Calculated properties

| Compound | System | Theory | Remark | ΔBE(F 1s) relative to the site-averaged value for F bonded to P in gas-phase PF5 [eV] |
|---|---|---|---|---|
| hydroxylated α-Al2O3(0001), with 15.3 bridging OH per nm² | F atom (bonded to 2 Al of the surface) of reacted PF5 (split into F4HOP (with OH from the slab, with no bond to the surface) and F (on Al)), coverage 0.73 per nm² | HSE06 ΔSCF on r²SCAN+rVV10 geometries | not checked against measurements; other products may be lower | -5.49 |